{"compound": "Pu₄SO₃F₄", "space_group": "I-42m, #121", "method": "PBEsol+U", "remark": "doubtful: it includes the strain energy of another functional's geometry", "mixing energy relative to PuOF and PuSF in the P4/nmm structure [meV atom⁻¹]": 46.26}